We ran HSE06 on ordered Ba$_{0.5}$Ca$_{0.5}$Se$_{0.5}$Te$_{0.5}$ (R3m) and found that its density is 4.643 g/cm³, its mean distance to the nearest neighbour is 3.169 Å, its lattice constant a is 4.586 Å, its lattice constant c is 22.62 Å and its mean distance from the Ca site to its 6 nearest neighbours is 3.148 Å.